First-principles data

At the RPBE level, a Ga dangling bond (backed by three N) near the interface of SiO2 on GaN(1-100) (0.7 Å into the GaN from interface 2, total charge 0, reaction: Ga• + H2 → Ga-H + H) (remark: one path at one site in one model; a doubtful saddle; no saddle lies above both ends; the end was held apart, and is no minimum; not checked against measurements) shows a reverse barrier of 0.00 eV. At the r2SCAN+rVV10 level, SrTiO₃ perovskite ((111) film at -1% biaxial strain, space group C2/c, pseudocubic axes a ≤ b ≤ c) (remark: this method missed its lab check; functionals disagree on whether it's polar; the soft mode is very sensitive to the pseudopotentials; its symmetry isn't settled; r2SCAN+rVV10 missed a lab check of how strain shifts anatase's soft mode; omits the quantum motion that keeps real SrTiO3 non-polar) shows an ω_soft (E ∥ a) of 45 cm⁻¹, a soft TO mode frequency for E ∥ b of 45 cm⁻¹, a frequency of the c-polarised soft phonon of 45 cm⁻¹, a soft-mode share of the a-axis lattice permittivity of 0.73, a soft-mode fraction of the ionic dielectric constant along b of 0.73 and a relative contribution of the soft mode to the lattice dielectric constant along c of 0.12.